DFT results

[PBEsol] trigonal Pt1 Sb1 Se1 in P3m1: density of states within about 0.2 eV of the Fermi level = 0.457 states/eV per atom, mean Fermi velocity = 7.080 10⁵ m/s, shear modulus (Hill average) = 16.40 GPa, Young's modulus (Hill average) = 45.63 GPa, elastic constant C11 = 99.93 GPa, elastic constant C12 = 62.96 GPa
[r²SCAN] BaYAg2 in P4/mmm, (110) surface, 5.3 Å film: density of states within about 0.2 eV of the Fermi level = 1.049 states/eV per atom
[LDA] monoclinic Bi3 Sb1 Sc4 in P2/c, (110)-oriented surface, thickness t = 10.6 Å: density of states within about 0.2 eV of the Fermi level = 0.208 states/eV per atom
[rMS-RPBEl] tetragonal Y-Sc-In compound Y₃ScIn₄ in P4/mmm: density of states within about 0.2 eV of the Fermi level = 0.560 states/eV per atom
[r2SCAN+SOC] PdSe in P42/mmc: density of states within about 0.2 eV of the Fermi level = 0.300 states/eV per atom, mean Fermi velocity = 2.247 10⁵ m/s
[HSE06] hexagonal Sr-Pt-Ga compound SrPtGa in P6̄m2, (112̄0)-oriented surface, thickness t = 10.8 Å (remark: doubtful): density of states within about 0.2 eV of the Fermi level = 0.352 states/eV per atom
[TM] tetragonal Ru-Rh-Ni-Al compound Ru₂RhNi₂Al₅ in P4mm: density of states within about 0.2 eV of the Fermi level = 0.458 states/eV per atom
[HSE06] Hf3Si2, (101) film, about 8 Å thick, with Ta for the outermost Hf: density of states within about 0.2 eV of the Fermi level = 0.457 states/eV per atom
[PBEsol] orthorhombic Sr-In compound SrIn₅ in Cmmm, (100)-oriented surface, thickness t = 7.0 Å (remark: doubtful): density of states within about 0.2 eV of the Fermi level = 0.481 states/eV per atom
[HSE06] MoIrAl, (001) film, about 11 Å thick ({10-10} on the underlying hexagonal axes), with Ge for the outermost Al: density of states within about 0.2 eV of the Fermi level = 0.334 states/eV per atom
[LDA] Ag8Cu in R-3: density of states within about 0.2 eV of the Fermi level = 0.283 states/eV per atom
[mBEEF] Zn3Al in P4/mmm, (110) surface, 11.8 Å film: density of states within about 0.2 eV of the Fermi level = 0.314 states/eV per atom
[rev-vdW-DF2] L12 Mn3Sb in Pm-3m, (111) surface, 8.7 Å film: density of states within about 0.2 eV of the Fermi level = 1.373 states/eV per atom, spin polarisation near the Fermi level = -29.06 %, largest spin moment on one atom = 2.974 μB
[HSE06] Ba-Pt-Zn compound BaPt₂Zn₄, slab cut parallel to the (100) plane, roughly 8 angstroms thick, using the ordered phase's crystallographic axes, outermost zinc atoms replaced by gallium: density of states within about 0.2 eV of the Fermi level = 0.298 states/eV per atom
[r2SCAN+rVV10] orthorhombic Sc-Co-In compound Sc₅Co₂In₄ in Pbam, (100)-oriented surface, thickness t = 3.7 Å: density of states within about 0.2 eV of the Fermi level = 0.777 states/eV per atom, spin polarisation near the Fermi level = 32.52 %, largest spin moment on one atom = 0.874 μB
[PBEsol] hexagonal titanium cobalt sulfide (Ti₆CoS₂) in P6̄2m, (101̄0)-oriented surface, thickness t = 5.8 Å: density of states within about 0.2 eV of the Fermi level = 1.284 states/eV per atom
[PBEsol] orthorhombic Hf-V-Zn compound Hf₆VZn₅ in Cmmm, (010)-oriented surface, thickness t = 20.8 Å: density of states within about 0.2 eV of the Fermi level = 0.868 states/eV per atom, spin polarisation near the Fermi level = -7.09 %, largest spin moment on one atom = 0.788 μB
[HISS] tetragonal zirconium tantalum germanide (Zr₂TaGe₂) in P4/mbm, (100)-oriented surface, thickness t = 10.4 Å: density of states within about 0.2 eV of the Fermi level = 0.527 states/eV per atom
[LDA] tetragonal Zr-Cd compound ZrCd in P4/nmm: density of states within about 0.2 eV of the Fermi level = 0.735 states/eV per atom, mean Fermi velocity = 3.871 10⁵ m/s
[SCAN+rVV10] monoclinic S3 Sc6 Se2 in C2/m, (010)-oriented surface, thickness t = 16.4 Å: density of states within about 0.2 eV of the Fermi level = 0.545 states/eV per atom
[r²SCAN] Fe5Co2 in R-3m: density of states within about 0.2 eV of the Fermi level = 0.300 states/eV per atom, spin polarisation near the Fermi level = -24.15 %, largest spin moment on one atom = 2.840 μB
[HSE06] trigonal C2 P2 Ti1 V3 in P3m1, (112̄0)-oriented surface, thickness t = 6.1 Å: density of states within about 0.2 eV of the Fermi level = 0.344 states/eV per atom
[r²SCAN] tetragonal Mg-Pd-Sn compound Mg₂PdSn₂ in I4₁/amd, (001)-oriented surface, thickness t = 4.9 Å (remark: doubtful): density of states within about 0.2 eV of the Fermi level = 0.525 states/eV per atom
[vdW-DF-cx] trigonal hafnium zirconium niobium sulfide (HfZrNbS₆) in P312, two-dimensional (2D) nanosheet, 1L: density of states within about 0.2 eV of the Fermi level = 0.519 states/eV per atom